Simulation summary

K<sub>5</sub>PS (space group P4/mmm); BEEF-vdW; calculated energy band gap: 0.51 eV
Eu<sub>4</sub>MgSe<sub>2</sub>Te<sub>3</sub> (space group R3m); hybrid DFT (HSE06); magnetic moment per atom: 2.80 μB/atom
Al5As2Sb3 (space group R-3m); MACE-MPA-0 (machine-learned potential); bulk modulus B: 61 GPa
CaBaO4 (space group #12); DFT (r2SCAN); highest Γ-point phonon frequency of the simulation cell: 938.2 cm^-1
Al<sub>2</sub>B<sub>6</sub>N<sub>5</sub>P<sub>3</sub> (space group P3m1); DFT (r2SCAN); atomic volume: 9.3 Å3/atom
La<sub>4</sub>PAsSb<sub>2</sub> (space group P2/m); DFT (r2SCAN); lowest optical-branch frequency at the BZ center (negative for an imaginary mode): 69.68 cm^-1
CsI<sub>2</sub> (space group C2/m); DD-r2SCANH; calculated minimum direct band gap: 3.170 eV
Ta<sub>2</sub>VN<sub>3</sub> (space group Cm); DFT-PBEsol; DOS within ~0.2 eV of E<sub>F</sub>: 0.092 states/eV per atom; shear modulus (VRH average): 249.8 GPa; polycrystalline Young's modulus (Hill): 607.2 GPa; ν<sub>H</sub>: 0.215; longitudinal sound velocity v<sub>l</sub> (polycrystalline): 7.378 km s⁻¹; shear sound speed (polycrystalline): 4.444 km s⁻¹